{"formula": "rhombohedral SbSiTe3", "sg": "R-3", "xc": "r²SCAN+rVV10", "remark": "without LO-TO splitting", "highest zone-center phonon frequency [cm⁻¹]": 499}